| crystal | symmetry | method | effective mass m_n* for electrons 2° away from the a axis [mₑ] | electron effective mass along b [mₑ] | electron effective mass at 2° from the normal to the ab plane [mₑ] |
|---|---|---|---|---|---|
| Li3Y2NpTe6 | C2/m | r2SCAN+rVV10 | 0.32 | 0.40 | 0.49 |